First-principles data

We ran r²SCAN on HSE06 geometries on a defect pair of interstitial oxygen and a niobium-for-hafnium substitution in monoclinic HfO2 (charge 0, spin 1/2, about C1 symmetry, nucleus: Hf with 8 O at 2.04 to 2.36 Å, 2.18 Å from the atom with the most spin) (remark: this charge is never the stable one) and found that its spin density integrated over the atom's Voronoi cell is -0.012 electrons.

We ran r²SCAN on HSE06 geometries on a defect pair of a nitrogen interstitial defect and a titanium-for-silicon substitution in 4H-SiC (4H polytype, charge 0, spin 1/2, on the quasi-cubic site of Si, about Cs symmetry, nucleus: Ti with 1 N at 1.92 Å and 4 C at 2.01 to 2.06 Å, part of the defect, 1.92 Å from the atom with the most spin) and found that its spin density integrated over the atom's Voronoi cell is -0.009 electrons.